DFT results

Hf2TiW3C2 (space group P3m1)
functional: DFT (PBEsol)
average volume per atom: 14.6 Å^3/atom

CaNi2O3 (space group Immm)
functional: HSE06 hybrid DFT
highest spin magnetic moment among all atomic sites: 1.719 μB

Nb2Rh (space group Fmmm)
functional: HSE06 hybrid DFT
remark: without LO-TO splitting
maximum zone-center phonon frequency (no LO-TO splitting): 216 cm^-1

Ru2Co8In5Ga (space group I4/mmm)
functional: DFT (PBEsol)
net magnetic moment μ: 0.51 μB/atom